First-principles data

Crystal, Symmetry, Case, Theory, Remark, net spin moment [μ_B/atom], measured
FeCo2, C2/m, "(001) surface, 11.9 Å film", r2SCAN meta-GGA, -, 2.18, -
full-Heusler SnNiRh2, -, -, r2SCAN meta-GGA, -, 0.31, "saturation moment per atom = 0.15 μB (L2_1 Heusler, 4.2 K, in 66 kOe field)"
Pd2Co3Fe5(101) surface, #123, 8.1 Å thick, r2SCAN meta-GGA, -, 2.16, -
Ru3Sr2O8(110) surface, #12, 10.8 Å thick, HSE06 hybrid DFT, -, 0.31, -
V3Sc2O8, #12, -, TM, -, 0.38, -
Ca3FeO4, Pm-3m, -, AM05, -, 0.50, -
MnRbBr3, #194, -, HSE06 hybrid DFT, not the ground state, 1.00, -
AuNiPd2(11-20) surface, #166, 4.1 Å thick, r²SCAN+rVV10, -, 0.41, -
rhombohedral CrI3, -, "isolated sheet, 2 ML", r²SCAN+rVV10, -, 0.75, -
MnBiS2Cl, Pnma, "(010) surface, 5.7 Å film", DFT (PBEsol), not the ground state, 0.97, -
FeKAs, #129, -, DFT-LDA, -, 0.00, -
Co2Fe6N, -, "slab model of the (101) surface, thickness ≈ 8 Å, indices referred to the ordered cell, Ni substituted for the outermost Co", r2SCAN meta-GGA, -, 2.21, -
dittmarite-type KH2MnPO5, -, -, DFT (PBEsol), not the ground state, 0.50, -
NiPdCo4(010) surface, #38, 5.1 Å thick, r2SCAN meta-GGA, -, 1.50, -
Fe4ZrSi2, #136, -, r2SCAN meta-GGA, -, 1.31, -
L12 GaPu3, -, -, DFT-LDA, not the ground state, 3.84, -
Co8V5(10-11) surface, #166, 7.8 Å thick, r2SCAN meta-GGA, doubtful, 0.52, -
CrPO5, #85, "isolated sheet, 2 ML", rVV10, -, 0.14, -
Ni5Ge, #67, -, BEEF-vdW, -, 0.13, -
TlRuTeO6(11-20) surface, #149, 5.3 Å thick, HISS, -, 0.11, -
RuCr3(110) surface, #123, 8.0 Å thick, r²SCAN+rVV10, "doubtful: the run may have ended in a false, metastable or unconverged electronic or spin state", 1.53, -
GeTiTe3, #148, -, rVV10, -, 0.04, -
VTiO4, #12, -, HSE06 hybrid DFT, -, 0.17, -
Al4Cr(100) surface, #87, 9.7 Å thick, DFT (PBEsol), -, 0.26, -